Computed values

## C15H8Br2N2 [#2]
r2SCAN+rVV10 results
elastic tensor component C11: 15.8 GPa
elastic tensor component C12: 5.9 GPa
elastic tensor component C13: 7.7 GPa
elastic tensor component C22: 12.4 GPa
elastic tensor component C23: 9.0 GPa
elastic tensor component C33: 20.9 GPa

## Tl2MnSb2Se6 [#12]
r2SCAN+rVV10 results
number of electrons in occupied 6s states per Tl atom: 1.8
occupied Tl 6s band center relative to the Fermi level: -4.92 eV
number of electrons in occupied 6p states per Tl atom: 1.1
number of electrons in occupied 3d states per Mn atom: 5.3
occupied Mn 3d band center relative to the Fermi level: -3.25 eV
number of electrons in occupied 5s states per Sb atom: 1.9

## SrPtO3 [#63]
HSE06 results
calculated min. direct gap: 2.82 eV
calculated energy gap including spin-orbit interaction: 2.86 eV
calculated minimum vertical band gap in the presence of SOC: 2.87 eV

## Ca3Au2Bi2 [#65]
r2SCAN+rVV10 results
CIELAB lightness: 77
CIELAB a*: 0.00
b* coordinate in CIELAB colour space: 12
CIE 1976 a,b chroma: 12

## AlVAsO6 [#102]
r2SCAN+U results
me* (DOS): 7.0 m0
conduction band effective density of states Nc at 300 K: 4.7e+20 per cm³
ΔE to next CB (same spin): 0.22 eV
hole eff. mass: 11 m0
DOS effective mass m*_DOS (holes): 15 m0
effective density of states at the valence band edge at 300 K: 1.4e+21 per cm³

## GaGeSe [#166]
r²SCAN results
r2SCAN band gap without spin-orbit coupling: 0.67 eV

## SrRhCuSb2 [#129]
r²SCAN results
density of states at the Fermi level: 0.42 per eV per atom

## Li2LaGdF8 [#82]
r²SCAN results
magnitude of e²qQ/h at the Gd site: 179 MHz
highest pure quadrupole resonance frequency of gadolinium: 89.6 MHz

## CuFeBr3Cl [#1]
r2SCAN+U+rVV10 results
E_above_hull: 82 meV per atom
volumetric mass density: 4.08 g/cm3

## YAgCdF6 [#102]
r²SCAN results
electron eff. mass (ab plane): 0.58 m0
me* along c: 0.55 m0

## La4CoZn [#216]
r²SCAN results
minimum lanthanum–cobalt bond distance d_min: 2.82 Å
dNN(Zn–Zn): 2.87 Å
minimum lanthanum–zinc bond distance d_min: 3.46 Å

## Ca3Mg7Al2 [#166]
r²SCAN results
interband ε2 at 0.5 eV: 100
interband ε2 at 0.75 eV: 87
interband ε2 at 1 eV: 52
interband ε2 at 1.25 eV: 30
interband ε2 at 1.5 eV: 20
interband ε2 at 2 eV: 15

## C22H14Br2F4N6O2Zn [C2]
r2SCAN+rVV10 results
number of electrons in occupied 3d states per Zn atom: 10
band center ε_3d − E_VBM of occupied Zn states: -5.34 eV
number of electrons in occupied 2p states per C atom: 2.5
band center ε_2p − E_VBM of occupied C states: -5.37 eV
number of electrons in occupied 2p states per O atom: 4.6
band center ε_2p − E_VBM of occupied O states: -3.12 eV

## Ca4LaPd2 [#11]
r²SCAN results
mean atomic volume: 30 Å³ per atom

## YIrAl4 [#51]
r²SCAN results
average Y Bader charge: 1.56 e
average Ir Bader charge: -5.31 e
average Al Bader charge: 0.94 e

## Mo4Rh5Zn [#123]
r²SCAN results
density of states at the Fermi level: 0.50 per eV per atom

## La5Os2O12 [#12]
r²SCAN results
number of electrons in occupied 5d states per La atom: 1.1
band center ε_5d − E_VBM of occupied La states: -3.76 eV
number of electrons in occupied 4f states per La atom: 0.2
band center ε_4f − E_VBM of occupied La states: -2.83 eV
number of electrons in occupied 5d states per Os atom: 5.5
band center ε_5d − E_VBM of occupied Os states: -4.67 eV

## SrLaFe2O6 [#11]
r2SCAN+U results
Sr-site Vzz: -2.39 ×10²¹ V/m²
EFG asymmetry parameter η at the Sr site: 0.84
magnitude of e²qQ/h at the Sr site: 17.6 MHz
highest pure quadrupole resonance frequency of strontium: 2.76 MHz
La-site Vzz: -7.24 ×10²¹ V/m²
EFG asymmetry parameter η at the La site: 0.38

## CsKGeSeS2 [#12]
r2SCAN+rVV10 results
electron effective mass m*: 1.20 m0

## Th(AsO4)Cl [#12]
r²SCAN results
Th-site Vzz: 5.81 ×10²¹ V/m²
EFG asymmetry parameter η at the Th site: 0.24
magnitude of e²qQ/h at the Th site: 437 MHz
highest pure quadrupole resonance frequency of thorium: 130 MHz
As-site Vzz: 6.13 ×10²¹ V/m²
EFG asymmetry parameter η at the As site: 0.53

## Ag3CuRh2O6 [#12]
r²SCAN results
bulk modulus B0: 156 GPa

## Fr2ZrSe3 [#63]
r2SCAN+rVV10 results
E_above_hull: 0.0 meV per atom
volumetric mass density: 5.61 g/cm3
formation energy E_f calculated with spin–orbit coupling (SOC): -1.600 eV/atom

## BaSr2CrF8 [#2]
r2SCAN+U results
number of electrons in occupied 5p states per Ba atom: 5.9
band center ε_5p − E_VBM of occupied Ba states: -11.53 eV
number of electrons in occupied 3d states per Cr atom: 4.3
band center ε_3d − E_VBM of occupied Cr states: -1.03 eV
number of electrons in occupied 2p states per F atom: 5.8
band center ε_2p − E_VBM of occupied F states: -4.53 eV

## Cs3BrCl2 [#164]
r2SCAN+rVV10 results
ΔEf: -2.2 eV/atom